bare Mo(110) slab, surface Mo atom (bonded to 10 Mo, and to I of the adsorbate; level with the adsorbate-free surface's top heavy atom; one of 8 alike) beside reacted TiI4 (split into I3Ti (on Mo) and I (on Mo)), adsorbed at an areal density of 0.89/nm² / PBEsol ΔSCF on r²SCAN+rVV10 geometries (remark: its lab check passed, but had no case like this; other products may be lower) / Mo 3d5/2 binding energy (referenced to the Fermi level, calibrated to one measured line) 227.69 eV / EB(Mo 3d5/2) − EB(substrate Mo 3d5/2) -0.21 eV